First-principles data

According to r²SCAN+rVV10, for the best-conducting or the mean polarisation, Y3H2S3 (I4/mmm) has a first plasmon energy Ep (best-conducting or mean polarisation) of 18.23 eV.
According to HSE06 hybrid DFT, GeF2 (Pnma) has a computed E_gap of 5.20 eV.
At the DFT (PBEsol) level, Na5H5O4 (Cc) shows a computed E_gap of 2.86 eV.
According to r2SCAN meta-GGA, Sc3Sb (Pm-3m) has a net magnetization of 0.80 μB per atom.
At the r²SCAN+U level, FeNi5Li3O9 (Imm2) shows an atomic volume of 8.7 Å3/atom.
According to r²SCAN+rVV10, delafossite InCuO2 has a formation energy per atom of -1.36 eV atom⁻¹.
At the r²SCAN+rVV10 level, RbB2F7 (P-421m) shows a crystal density of 2.96 g/cm^3, an energy relative to the most stable decomposition products of 3 meV/atom and a cohesive energy per atom of 5.14 eV atom⁻¹.
According to r²SCAN+rVV10, Cs2TeSe4 (C2/m) has a computed E_gap of 1.17 eV.
At the r2SCAN meta-GGA level, Ba3CuZnSb3 (P-6) shows a computed Kane energy at the minimum direct band gap of 0.00 eV.
According to r2SCAN meta-GGA, BaPtSnO4 (Pnma) has a formation energy per atom of -1.82 eV atom⁻¹.
According to r2SCAN meta-GGA, ZrLiS2 (R-3m) has a spectral width of the transparent region above the lowest plasmon frequency of 0.72 eV, a photon-energy span of the hyperbolic band of 1.10 eV, a chroma C* of 27, a CIELAB L* of 44, a color coordinate a* of 2 and a CIELAB b* of -27.
According to r²SCAN+D3, XeCl2 (I4/mmm) has a crystal density of 2.58 g/cm^3 and an energy relative to the most stable decomposition products of 46 meV/atom.
At the r2SCAN meta-GGA level, BeMo3Hf3As2 (P-62m) (remark: the magnetic order is undecided) shows a net magnetization of 0.04 μB per atom.
According to r²SCAN+rVV10, K2SiP2 (Ibam) (remark: without LO-TO splitting) has a top zone-centre optical mode of 489 cm⁻¹.
At the r2SCAN meta-GGA level, zinc-blende CdTe (F-43m) shows a formation energy per atom of -0.57 eV atom⁻¹. Experimentally, it has a formation enthalpy of -22.1 kcal/mol (zincblende).
According to r2SCAN meta-GGA, Rh3Te2 (Cmcm) has a computed E_gap of 0.00 eV.